First-principles data

We ran r²SCAN on Al$_{5}$CrRh$_{6}$ (space group Immm) and found that its number of electrons in occupied 3d states per Cr atom is 4.9, its band center ε_3d − E$_{F}$ of occupied Cr states is -2.17 eV, its number of electrons in occupied 4d states per Rh atom is 8.5, its band center ε_4d − E$_{F}$ of occupied Rh states is -3.33 eV, its number of electrons in occupied 3p states per Al atom is 2.1 and its band center ε_3p − E$_{F}$ of occupied Al states is -4.51 eV.